Computed values

[r²SCAN+D3] Ge25As9Te66 glass (remark: a learned potential made the glass): energy of formation = 0.0696 eV/atom
[DFT (r2SCAN)] (SiO2)0.71(Al2O3)0.174(Y2O3)0.116 glass (remark: a learned potential made the glass): energy of formation = -3.12 eV/atom
[DFT (r2SCAN)] amorphous Mg36Si35Al29 oxide (remark: a learned potential made the glass): energy of formation = -2.982 eV/atom
[DFT (r2SCAN)] Ta0.45Si0.35La0.2O1.293N0.554 glass (remark: a learned potential made the glass): energy of formation = -2.479 eV/atom
[DFT (r2SCAN)] La0.64Si0.36O1.023N0.438 glass (remark: a learned potential made the glass): energy of formation = -2.823 eV/atom
[r²SCAN+D3] Ge25Si10As24S41 glass (remark: a learned potential made the glass): energy of formation = -0.221 eV/atom
[r²SCAN+D3] amorphous As24Ge11.5Si10S54.5 (remark: a learned potential made the glass): energy of formation = -0.282 eV/atom
[DFT (r2SCAN)] (Al2O3)0.74(Sc2O3)0.26 glass (remark: a learned potential made the glass): energy of formation = -3.271 eV/atom
[r²SCAN+D3] Ge35As24Se41 glass (remark: a learned potential made the glass): energy of formation = -0.0565 eV/atom
[DFT (r2SCAN)] (Al2O3)0.35(Ta2O5)0.35(La2O3)0.3 glass (remark: a learned potential made the glass): energy of formation = -3.283 eV/atom
[DFT (r2SCAN)] amorphous La65Al35 oxide (remark: a learned potential made the glass): energy of formation = -3.477 eV/atom
[r²SCAN+D3] Si20S80 glass (at.%) (remark: a learned potential made the glass): energy of formation = -0.364 eV/atom
[DFT (r2SCAN)] SiO2 glass (remark: a learned potential made the glass): energy of formation = -2.914 eV/atom
[r²SCAN+D3] Ge22As19S59 glass (remark: a learned potential made the glass): energy of formation = -0.191 eV/atom
[r²SCAN+D3] Ge29Se45.4S25.6 glass (remark: a learned potential made the glass): energy of formation = -0.188 eV/atom